DFT results

- MgHg$_{3}$ZnTe$_{5}$ (magnesium mercury zinc telluride) in Imm2, -0.75% biaxial strain in the (100) plane: DFT-PBEsol d$_{max}$ from Zn to its first coordination shell 2.665 Å, out-of-plane strain ε$_{⊥}$ for the (100) orientation 0.686 %
- In$_{4}$GaAl$_{2}$P$_{7}$ (indium gallium aluminum phosphide) in R3m: SCAN (remark: doubtful: the cell isn't fully relaxed) volume per atom 23.2 Å³/atom
- CoCs$_{4}$Ge$_{2}$O$_{7}$ in P-1: PBE+U volume per atom 23.3 Å³/atom
- ScYN2 in P4/mmm: DFT (LDA) VRH shear modulus G 147.7 GPa, Hill-averaged Young's modulus 354.9 GPa, stiffness matrix element C11 391.0 GPa, stiffness matrix element C12 107.2 GPa, stiffness matrix element C13 94.39 GPa, stiffness matrix element C33 409.2 GPa
- HgBr in I41/amd: PBE+D3(BJ) (remark: without LO-TO splitting) top zone-centre optical mode 126 cm-1; vs expt.: HgBr (tetragonal, I4/mmm): highest zone-centre phonon 221 cm⁻¹ (single crystal, 300 K, A1g mode, Raman scattering)
- Zn$_{2}$Sc$_{2}$S$_{5}$ (zinc scandium sulfide) in P-3m1: DFT-PBEsol electron effective mass 0.38 mₑ
- BaSrZr2O6 in Pmm2: SevenNet-l3i5 (machine-learned potential) incompressibility 141 GPa
- MoTi$_{3}$S$_{7}$Se in P3m1, +3.6% uniaxial strain along [11-20]: PBE+D3(BJ) cell length a 3.275 Å, c-axis length 23.51 Å, theoretical density 4.035 g cm⁻³, mean nearest-neighbour (NN) spacing 2.420 Å, shortest S–neighbor distance in the first coordination shell 2.387 Å, d$_{max}$ from S to its first coordination shell 2.450 Å